Formula & Symmetry & Theory & Remark & Result \\
\hline
PuK$_{2}$Se$_{3}$ & C2/m & r2SCAN+rVV10 & - & electron band mass 11.00 mₑ \\
Tl2HgThBr6 & R3 & r2SCAN+rVV10 & - & energy offset between the first and second valence bands 0.22 eV \\
Al$_{8}$RhSc$_{2}$ & P4/mmm & DFT (r2SCAN) & - & volume 17.0 A^3/atom \\
TiVGaC & P-3m1 & DFT (r2SCAN) & - & plasma frequency 2.64 eV; v$_{F}$,rms 3.21 ×10⁵ m/s; figure of merit ρ$_{0λ}$ 25.0 ×10⁻¹⁶ Ω m²; smallest principal plasma frequency 2.49 eV; maximum plasma frequency 2.71 eV; figure of merit ρλ along the optimal transport axis 23.8 ×10⁻¹⁶ Ω m² \\
In$_{2}$Ba$_{8}$Si & C2/m & DFT (r2SCAN) & - & d(log moment)/d(log volume) 1.39; bulk modulus (K) 15.0 GPa \\
Mo$_{2}$GaInO$_{8}$ & P$\bar{3}$m1 & hybrid DFT (HSE06) & - & calculated direct gap E$_{g}$^dir 4.12 eV; calculated band gap in the presence of spin-orbit coupling 4.10 eV \\
CaCeAc2P4 & P2/m & r2SCAN+rVV10 & - & shortest Ce–P distance 2.87 Å; shortest Ca–P distance 2.97 Å; shortest Ac–P distance 3.06 Å \\
Ta5GaGe2 & I4/mcm & DFT (r2SCAN) & - & average Bader volume of Ta 16.3 Å3; average Bader volume of Ga 17.2 Å3; average Bader volume of Ge 17.1 Å3 \\
GdRuCu & Imma & DFT (r2SCAN) & - & L* (CIELAB colour) 81; CIE 1976 a* coordinate 1; CIE b* 2; chroma C* 2 \\
AlNiF$_{5}$ & Immm & r2SCAN+U & - & hole mass parallel to the c-axis 4.2 mₑ; hole eff. mass (b direction) 9.0 mₑ; effective hole mass parallel to a 26 mₑ \\
Ni14CuAl & Amm2 & DFT (r2SCAN) & - & Ni 3d orbital occupancy per atom 8.8; occupied Ni 3d band centre relative to E$_{F}$ -2.24 eV; Cu 3d orbital occupancy per atom 9.7; occupied Cu 3d band centre relative to E$_{F}$ -3.33 eV; Al 3p orbital occupancy per atom 2.6; occupied Al 3p band centre relative to E$_{F}$ -4.49 eV \\
β-silver(I) telluride & - & DFT (r2SCAN) & - & V$_{zz}$(Te) 8.30 ×10²¹ V/m²; electric field gradient asymmetry η at the tellurium nucleus 0.52 \\
PuNiRbSe$_{3}$ & P2$_{1}$/m & r2SCAN+rVV10 & - & shortest Ni–Se distance 2.36 Å; shortest Pu–Se distance 2.83 Å; shortest Rb–Se distance 3.43 Å \\
Zn$_{2}$HfGe & P4/mmm & DFT (r2SCAN) & - & maximum ρλ over the transport axes 12.4 ×10⁻¹⁶ Ω m² \\
Li$_{6}$GeO$_{4}$Br$_{2}$ & F$\bar{4}$3m & DFT (r2SCAN) & - & shortest Ge–O distance 1.77 Å; shortest Li–O distance 1.87 Å; shortest Li–Br distance 2.46 Å \\
Ag$_{2}$RbIBr$_{2}$ & P2$_{1}$/m & r2SCAN+rVV10 & - & V$_{zz}$(I) 29.4 ×10²¹ V/m²; electric field gradient asymmetry η at the iodine nucleus 0.26; size of the I NMR quadrupolar coupling C$_{Q}$ 490 MHz; position of the highest-frequency peak in the iodine NQR spectrum 145 MHz \\
Al$_{2}$MnI$_{6}$Br$_{2}$ & C2/m & hybrid DFT (HSE06) & - & largest magnitude of the magnetisation integrated over one Mn-centred atomic sphere 4.62 μ_B \\
Ba$_{3}$Sb$_{2}$F & Cmcm & r2SCAN+rVV10 & - & wavelength of the reflectance dip 730 nm; reflectivity at the dip wavelength 21 % \\
Ga$_{2}$NiPr & Cmmm & DFT (r2SCAN) & - & bulk modulus K 96 GPa \\
Sc2SnP & Cmcm & DFT (r2SCAN) & metallic, and in good metals electrons carry most of the heat & bulk modulus divided by modulus of rigidity 1.69; v$_{l}$ 5.71 km s⁻¹; transverse sound velocity 3.28 km s⁻¹; average elastic wave velocity v$_{m}$ 3.64 km s⁻¹; characteristic Debye temperature Θ 390 K; glass limit of κ$_{lat}$ 0.88 W/m-K \\
Ba3Se2S & Immm & r2SCAN+rVV10 & - & conduction-band density-of-states effective mass 1.0 mₑ; N$_{C}$ (300 K) 2.5e+19 cm⁻³; splitting between the lowest and second-lowest conduction bands 0.43 eV; hole effective mass m$_{h}$* 0.86 mₑ; hole density-of-states effective mass 2.0 mₑ; N$_{v}$ at room temperature 6.9e+19 cm⁻³ \\
RuMnNbTa & P4mm & DFT (r2SCAN) & - & average Bader volume of Ta 13.9 Å3; average Bader volume of Nb 13.9 Å3; average Bader volume of Mn 13.7 Å3; average Bader volume of Ru 18.3 Å3 \\
SnCrO$_{4}$ & P2$_{1}$/c & r2SCAN+U & - & dE_g/dP 5.2 meV/GPa; calculated volume deformation potential of the band gap a$_{V}$ -1.14 eV; calculated volume deformation potential of the minimum direct band gap -1.45 eV; d(log moment)/d(log volume) 1.02; bulk modulus (K) 220 GPa \\
ReB2-type ruthenium diboride & P6$_{3}$/mmc & DFT (r2SCAN) & - & C$_{11}$ 470 GPa; C$_{12}$ 195 GPa; C$_{13}$ 174 GPa; C$_{33}$ 867 GPa; C$_{44}$ 219 GPa \\